DFT results

r2SCAN+rVV10 gives a top Hf atom (originally bonded to 4 O and 3 Cl) carrying 3 SCH3 (the surface has 3 Cl fewer) on chlorinated m-HfO2(-111) with 9.2 Cl/nm² (1.31 nm² cell) (remark: includes the strain of a crowded layer) a net Bader charge on the Hf atom of 2.42 e, a total ligand charge by Bader partitioning of -1.67 e, an outward displacement of the Hf atom of 2.37 angstrom, a smallest bond length linking the hafnium atom to the surface of 2.11 angstrom and a residual coordination number of the Hf atom to the surface of 1.
r2SCAN+rVV10 gives a top Hf atom (originally bonded to 6 F) carrying 4 acac (the surface has 4 F fewer) on amorphous HfOF2 (1.39 nm² cell) (remark: a state may be metastable; crowded by its periodic images; one site of one small amorphous model) a net Bader charge on the Hf atom of 2.85 e, a total ligand charge by Bader partitioning of -2.58 e, an outward displacement of the Hf atom of 0.73 angstrom, a smallest bond length linking the hafnium atom to the surface of 2.12 angstrom and a residual coordination number of the Hf atom to the surface of 2.